rev-vdW-DF2 gives the reaction HCOOH* → HCOO* + H* on Mo(110) precovered with 10.7 O per nm² (1.12 nm² cell) (remark: this method missed its lab check on clean surfaces' barriers; the layer has a lower arrangement that the search missed; counts from the reactant's rearranged layer; the top may be too high, as its layer is in a higher form than the reactant's; any barrier to entering the layer is left out) an energy of the transition state relative to the gas-phase reactant of -0.13 eV.